hydroxylated monoclinic HfO2(001), with 7.6 bridging OH per nm², then modified (OH replaced by Br: 3.8 per nm²), recoil ejection of Br from the surface, 1.06 nm² slab at 0 K, Br launched along the outward normal from 0.87 Å below the top atom, 2 bonds to substrate Hf
functional: r2SCAN meta-GGA
remark: not checked against measurements
frozen-geometry removal energy E_rem of neutral Br: 5.45 eV